Simulation summary

According to PBE+D3(BJ), an As_S center in CGa2S in R3m (1 out of 7) has a computed width of the largest electronic gap close to EF of 1.131 eV and a computed occupied-unoccupied gap of 0.000 eV.
At the DFT-PBE level, Ba4O12Sn2TiZr in I4/mmm shows an E_f of -2.68 eV per atom.
According to SevenNet-0 (machine-learned potential), the (100) face of CoCu4 in C2/m (3.6 Å thick film) has a surface energy σ of 1.56 J/m².
At the TPSS level, Cd3Se2Te in P3m1 (remark: doubtful: it includes the strain energy of another functional's geometry) shows an E_f of -0.51 eV per atom.
According to DFT-PBEsol, the (0001) face of alpha-quartz silicon dioxide in P3_221 (9.1 Å thick film) has an E_vac − E_CBM of 4.66 eV. When SiO2 (amorphous) is measured, the electron affinity is 0.9 eV (298 K).
According to DFT-PBE, the (100) surface of Hf4N3 in I4/mmm (9.1 Å film) has an E_vac − EF of 2.93 eV.
At the r²SCAN+D3(BJ) level, a C_N center (site 4 of 5) in GaIn2N5Sc2 in Cm (1 out of 15) shows a substitution energy E_sub of 3.43 eV.
At the DFT-PBE level, GeN2OSi in P2_1 (remark: doubtful: it includes the strain energy of another functional's geometry) shows an E_f of -1.03 eV per atom.
At the PBEsol+D3 level, the (100) surface of CdHg4Te5 in I-4m2 (4.7 Å film) shows a surface energy σ of 0.35 J/m².
At the DFT-PBEsol level, rhombohedral lanthanum cobalt oxide (remark: doubtful) shows a DOS near EF (about ±0.2 eV) of 0.473 states/eV per atom.
According to DFT (LDA), the (11-20) face of GeIr2Pd2Si in P3m1 (4.1 Å thick film) (remark: doubtful: it includes the strain energy of another functional's geometry) has a surface energy σ of 2.23 J/m².
According to DFT-PBE, the (100) surface of Nb2CN in Imm2 (6.0 Å film) has a mean distance to the closest neighbouring atom of 2.114 Å, a z_max − z_min of the slab's atomic positions of 4.274 Å and a min. internuclear distance of 2.026 Å.
At the DFT-r2SCAN level, the (100) face of GePdRuSi in P2_1 (14.4 Å thick film) shows a mean distance to the closest neighbouring atom of 2.469 Å, a z_max − z_min of the slab's atomic positions of 13.13 Å and a min. internuclear distance of 2.358 Å.
At the DFT-PBEsol level, a V_Au⁰ center in AgAu2 in P-3m1 (supercell of 27 atoms, under silver-rich conditions) shows a formation energy E_f of 0.81 eV.
According to DFT-PBE, 6H-ZnS in P63mc has a computed width of the largest electronic gap close to EF of 2.018 eV and a computed occupied-unoccupied gap of 2.018 eV. In experiments on it, the band gap is 3.84 eV (6H).
According to DFT (LDA), a thin film exposing the (110) face of boron phosphide (BP) (roughly 8 Å in thickness, outermost P sites occupied by As) has a computed minimum direct band gap of 1.287 eV.
At the DFT-r2SCAN level, rocksalt tin(II) selenide in Fm-3m shows an a-axis lattice constant of 6.008 Å, a density of 6.054 g/cm³, a mean distance to the closest neighbouring atom of 3.004 Å and a min. internuclear distance of 3.004 Å. Measurements on SnSe (Fm-3m) find a = 6.02 Å (cF8). Measurements on SnSe (Pnma) find a density of 6.179 g/cm³.
According to DFT (LDA), Sb4Se3TeS2 in Cm (remark: doubtful: it includes the strain energy of another functional's geometry) has an E_f of -0.26 eV per atom.
At the MACE-MPA-0 (machine-learned potential) level, Li4Nb3O12Ta in R3 shows a Hill shear modulus of 56.60 GPa, an isotropic Young's modulus in the Voigt–Reuss–Hill (VRH) scheme of 142.9 GPa, a highest zone-center phonon frequency of the computed cell of 867.2 1/cm, an E_mix (ref. LiTaO3 and LiNbO3, both R3c) of -4.057 meV per atom, an isotropic Poisson ratio (VRH) of 0.263 and a longitudinal wave velocity of the polycrystalline aggregate of 5.872 km/s.
At the DFT-r2SCAN level, a Ta_Hf center (site 1 of 2) in C5Hf2Si3 in Cm (1 out of 6) (remark: doubtful: the moment doesn't fit the electron count, so bands are partly filled on this k-mesh) shows a total magnetic moment per cell of 0.877 μB and a maximum spin magnetic moment on a single atom of 0.144 μB.
At the PBE+D3(BJ) level, a V_Te⁰ center (next to 2 Mg and 2 Zn) in MgTe3Zn2 in Imm2 (30-atom supercell, referenced to the pure elements) (remark: doubtful: it includes the strain energy of another functional's geometry) shows a formation energy E_f of 2.99 eV.
According to PBE+D3, a neutral H interstitial in AlBNP in P3m1 (36-atom cell) has a computed occupied-unoccupied gap of 0.000 eV.
At the DFT (LDA) level, a neutral Te-on-Zn antisite in HgZnSeTe in R3m (28-atom cell, from the pure elements) (remark: doubtful) shows a formation energy E_f of 1.80 eV.
According to DFT (LDA), GST124 (GeSb2Te4) in R3m has a computed width of the largest electronic gap close to EF of 0.249 eV and a computed occupied-unoccupied gap of 0.249 eV.
According to DFT-PBE, the (001) surface of RhO2 in P42/mnm (6.2 Å film) has an E_vac − E_CBM of 5.39 eV.
According to DFT-PBEsol, a Br_Te center in ordered Bi2Te0.5Se0.5 in P-3m1 (25% Br substitution) (remark: doubtful) has a DOS near EF (about ±0.4 eV) of 0.416 states/eV per atom.
According to DFT-PBEsol, the (001) face of ordered Rb0.5Li0.5F in C2/c (7.7 Å thick film) has a computed energy band gap of 5.22 eV.
At the LDA (VWN) level, bcc barium metal shows a DOS near EF (about ±0.4 eV) of 1.411 states/eV per atom.
At the DFT (LDA) level, a sheet of SnBiSbTe4 shows an E_vac − E_CBM of 4.71 eV.
At the DFT (LDA) level, a Ni_i⁰ center in Co3NiSi8 in I4/mmm (24-atom supercell, referenced to the pure elements) shows a formation energy E_f of -0.01 eV.
According to DFT-PBEsol, NaCoOTe in R3m has a volume of 15.6 Å^3/atom.
According to PET-OMat-S (machine-learned potential), the (100) face of HfO4Sn in Cmmm (10.3 Å thick film) has a surface energy σ of 0.98 J/m².